{"compound": "AlZn2Ag", "space_group": "Pmmm", "method": "DFT (r2SCAN)", "mean atoms-in-molecules (AIM) basin volume for Ag [Å^3]": 18.9, "mean atoms-in-molecules (AIM) basin volume for Zn [Å^3]": 15.2, "mean atoms-in-molecules (AIM) basin volume for Al [Å^3]": 12.1}